Simulation summary

Compound	Symmetry	System	Functional	Volume [Å³ per atom]
NaAgBr2	P4/mmm, no. 123	-	GGA-PBEsol	24.0
Ti2RuFeO6	R3, no. 146	at 1.5 GPa	PET-OMAD-S (machine-learned potential)	9.5